Q: What does rev-vdW-DF2 give for the band of the O-H stretch of hydrogen-bonded OH bonded to Hf and Si (one mode per cell) at the reacting site before the step O-HfCl3* + H2 → O-HfHCl2* + HCl (earlier: HfCl4 binds at O-H and loses Cl as HCl) on α-cristobalite SiO2(101) with a single-silanol density of 4.9 nm⁻² (lateral cell size 1.6 nm²) (remark: not checked against measurements)?
A: The I_IR per cell (E ⊥ surface) is 0.7 km/mol.